## In3Al3N2As4 [#156]
optB88-vdW results
volume: 21.5 Å³ per atom

## intermetallic MoPd4Ag [#47], biaxial ε_∥ = +1.2%, (010) plane
DFT (PBEsol) results
volume: 15.0 Å³ per atom